1. oxygen vacancy near the a-Y2O3/a-SiO2 interface, a-Y2O3 side, 4.3 Å from interface 1, site with 3 Y nearest neighbors: r2SCAN (remark: one site in one model; the glass itself may hold the carrier; the same calculation in HSE06 missed its lab check) ε(+1/0) − E_VBM, a-Y2O3 3.64 eV